Crystal  Symmetry  Case  Method  Remark  Result
monoclinic ZrO2  P21/c  S on O's site, charge +2, on the O site with 3 Zr at 2.05 to 2.16 Å  DFT-r2SCAN  such values missed their lab check  initial-state O 1s BE shift vs. pristine bulk (one atom, 2.1 Å from defect center) 2.58 eV; O 1s binding energy shift from the defect-free crystal in the initial-state approximation, for one atom 2.7 Å from the defect centre (lower value of 2 site types at this distance) 0.29 eV; O 1s BE(defective) − BE(pristine), initial state only, single atom, higher-valued of 2 kinds of site at 2.7 Å from the defect centre 0.60 eV; O 1s binding energy shift from the defect-free crystal in the initial-state approximation, for one atom 2.8 Å from the defect centre (lower value of 2 site types at this distance) 0.42 eV; initial-state O 1s core-level binding energy shift relative to the pristine crystal, averaged over 2 atoms at 2.8 Å from the defect center (higher value of 2 inequivalent site types at that distance) 0.49 eV; initial-state O 1s BE shift vs. pristine bulk (one atom, 2.9 Å from defect center) 0.41 eV
ZnO  P6_3mc, #186  wurtzite-type, sheared along [1-100] on (0001) with the remaining stresses relaxed to zero  DFT-r2SCAN  this method missed its lab check  ideal shear strength (ISS) taken as the first peak in true stress 8.28 GPa; ratio of ideal shear strength to shear modulus 0.211